{"compound": "TlPS2Se2", "space_group": "P1", "method": "DFT-PBEsol", "atomic volume [A^3/atom]": 26.2}